Simulation summary

Ba2LaTaO6 (space group R-3), Y substituting for Ta, 1 in 4 | PBEsol | total spin magnetic moment of the cell: 1.99 μB | largest atomic spin magnetic moment: 0.236 μB
tetragonal Zn<sub>2</sub>PBr (space group I-42d), neutral Br monovacancy (V<sub>Br</sub>), 32-atom supercell | HSE06 (remark: doubtful) | total spin magnetic moment of the cell: 0.500 μB | largest atomic spin magnetic moment: 0.021 μB